Crystal  Space group  Case  Functional  Remark  Result  expt.
Sr4ON2  R-3m  -  HSE06  -  calculated band gap 0.00 eV  -
Ti3ZnN  Cmcm  -  r2SCAN  -  V/N 13.5 Å³/atom  -
ThRhSi3  I4mm  -  isotropic Eliashberg theory in PBEsol  -  superconducting critical temperature T_c from the isotropic Eliashberg equations 0.3 K  superconducting temperature 1.76 K (tI10)
SrZn4O5  Amm2  -  HSE06  -  calculated smallest direct band-gap energy E_g,dir 3.04 eV; D_calc 5.57 g/cc; energy relative to competing phases 28 meV/atom  -
LiSi5S  P-3m1  -  HSE06 with spin-orbit coupling where it matters  -  electron band mass 0.34 m0  -
Li2HgSn  I4/mmm  -  LDA  -  V/N 17.8 Å³/atom  -
TlErP2Se6  P21  -  r2SCAN+rVV10  without LO-TO splitting  highest optical phonon frequency at Γ 506 cm^-1  -
Pd3Hg  I4/mmm  -  r2SCAN with the coupling to phonons  -  r2SCAN Sommerfeld coefficient 6.42 mJ/(mol K²)  -
half-Heusler TiRhSb  F-43m  -  r2SCAN+rVV10  -  calculated band gap 0.95 eV  -
KHClF  Ima2  -  r2SCAN, of the electrons alone, at long wavelengths  -  RI 1.463; birefringence δ 0.060  -
MgRh2Ge  Fm-3m  -  r2SCAN  -  D_calc 9.07 g/cc; energy relative to competing phases -5 meV/atom; E_coh 4.76 eV per atom; N(E_F) 0.27 per eV per atom  -
Mg2ZnSb2  P-4m2  temperature: 300, grain: 50  Boltzmann equation in PET-MAD, on a structure that the potential relaxed and DFT didn't  -  relative coherence contribution to the lattice thermal conductivity at 300 K (BTE, machine-learned potential) 3 %; relative contribution of four-phonon processes to the scattering of heat-carrying modes at 300 K, from the Boltzmann transport equation with a machine-learned potential 12 %; Λ at κ_cum/κ_L = 0.5 (MLP-based phonon BTE, 300 K) 44.7 nm; direction-averaged κ_L for 50 nm grains at 300 K from the phonon BTE with an MLIP 1.55 W/m·K  -